First-principles data

r2SCAN+rVV10 run on CdIn2Te2Se2 in P1 finished: E_above_hull = 9 meV atom⁻¹, E_coh = 3.02 eV per atom, crystal density = 5.61 g/cm^3, DFT+SOC formation energy = -0.582 eV per atom